{"formula": "bare Ru(0001) slab", "case": "reaction [C2H3O2]* + MoCl5 → Cl* + [C2H3O2]MoCl4* at a full inhibitor layer of acetic acid (bound by AcOH → C2H3O2* + ½ H2; 7.6 per nm²), A = 1.57 nm², P = 10 Pa", "xc": "transition-state theory on optB88-vdW//r²SCAN+rVV10", "remark": "not checked against measurements; each molecule is taken to wait as the bound ion; the adsorbed precursor is ionized, so this holds only at about one per cell; the product can fall back, so it assumes a further step that takes 1 s; with estimated vibrations", "base-10 logarithm of the per-site net rate in s⁻¹ at 250 °C, assuming no competing reactions": -16.5, "base-10 logarithm of the per-site net rate in s⁻¹ at 400 °C, assuming no competing reactions": -15.2, "base-10 logarithm of the per-site net rate in s⁻¹ at 550 °C, assuming no competing reactions": -15.0}